At the LDA level, MoAl2 [I41/amd] (remark: doubtful: the average over energy may be far from the value at the Fermi level itself, and can even change the other way) shows a density of states within about 0.4 eV of the Fermi level of 0.793 states/eV per atom.
According to GGA-PBE, YBa2Cu3O7 [Pmmm, #47] (remark: doubtful) has a density of states within about 0.4 eV of the Fermi level of 0.300 states/eV per atom.
According to GGA-PBE, Li2SrTa2Te7 [I4/mmm] has a density of states within about 0.4 eV of the Fermi level of 0.488 states/eV per atom.
According to optB88-vdW, WMoTe4 [Pmn2_1, #31] ((001) in-plane biaxial strain of -0.5%) has a density of states within about 0.4 eV of the Fermi level of 0.315 states/eV per atom.